With r2SCAN+rVV10 with dielectric-dependent hybrid r2SCAN band edges, we obtain for I-42d CdSiAs2 (110) on I-42d MgGeP2 (110) (remark: not checked against measurements) a barrier height for holes going from CdSiAs2 to MgGeP2 of 0.68 eV and a barrier height for electrons going from MgGeP2 to CdSiAs2 of -0.05 eV. With r2SCAN+rVV10, we obtain for Fd-3m ScNi2 (110) deposited on P-4m2 InGaAs2 (112) [zincblende (110)] a minimum interfacial distance of 2.32 angstrom and an interface dipole (ID) of -0.29 eV. Calculations on I-42d SiO2 (100) deposited on single-layer WSe2 with r2SCAN+rVV10 (remark: this method missed its lab check) yield an out-of-plane static dielectric constant of the film of 3.81. Calculations on P-3m1 Ge2Sb2Te5 (0001) on P6_3mc InN (0001)A with r2SCAN+rVV10 with HSE06 band edges yield a barrier height for holes going from Ge2Sb2Te5 to InN of 1.53 eV and a barrier height for electrons going from InN to Ge2Sb2Te5 of 1.18 eV.